Simulation summary

Crystal, System, Functional, Remark, Base-10 logarithm of the first-order rate constant in s⁻¹ for reaction of the adsorbed reactant at 25 °C, Base-10 logarithm of the first-order rate constant in s⁻¹ for reaction of the adsorbed reactant at 250 °C, Base-10 logarithm of the first-order rate constant in s⁻¹ for reaction of the adsorbed reactant at 600 °C
α-quartz SiO2(10-10) with 7.6 vicinal silanols per nm², "etch step (*O)3Si(OH) + HF(g) + NH3(g) → (*O)2SiF(OH) + *OH + NH3(g) (HF breaking the Si-O back bond, with NH3 as the proton's relay), 1.31 nm² cell", transition-state theory on HSE06-D3(BJ)//r2SCAN+rVV10 with a CCSD(T) cluster correction, r2SCAN+rVV10 missed its lab check on barriers; a higher saddle may lie on the way; a proton is already shared or passed in the adsorbed state; the products lie above the transition state, -18.1, -4.7, 2.5